According to DFT-r2SCAN, a defect pair of a Si-on-C antisite defect and a Si-on-C antisite defect in 4H-carborundum (4H polytype, charge +1, Cs symmetry, local vibrational mode: the 2nd highest of 3, in a phonon gap) has an angle between the c axis and the displacement of the defect Si atom of 45 degrees.